r2SCAN+rVV10 gives Ge3Ir2Se3 (R-3) an electron effective mass m* of 0.37 m_0.

r²SCAN gives SbPI6 (R3) a high-frequency dielectric constant ε_∞ (r2SCAN) of 6.02.

r2SCAN+rVV10 predicts that LiMoP2 (R-3m) has a volume per atom of 15.2 Å^3/atom.

r²SCAN gives carbon (Fd-3m) a ρ of 3.54 g cm⁻³ and a cohesive energy per atom of 7.50 eV/atom. In experiments on C (Fd-3m), the density is 3.52 g/cm³ (diamond, CVD) and the cohesive energy is 713 kJ/mol (diamond, enthalpy of atomization).